DFT results

Within PET-OMAD-S (machine-learned potential), Ga$_{7}$Al$_{3}$ in C2/m, monoclinic (remark: doubtful: it relaxed to a cell whose proportions differ from the given one's by over 8%) is found to have an E$_{form}$ of 0.03 eV/atom.
Within DFT (r2SCAN), Mg$_{2}$Zr$_{5}$ScRu$_{4}$ in I4/mmm, tetragonal is found to have an E$_{form}$ of -0.45 eV/atom.
Within hybrid DFT (HSE06), the (10-10) surface of BaSr in P-3m1 (7.4 Å film) (remark: doubtful) is found to have a near-Fermi-level density of states (DOS, window half-width ≈ 0.2 eV) of 1.555 states/eV per atom.
AuInTe2 in Pbcn was studied in TASK, where its theoretical maximum bandgap in the neighbourhood of the Fermi energy equals 1.725 eV and its theoretical highest occupied to lowest unoccupied eigenvalue gap equals 1.725 eV.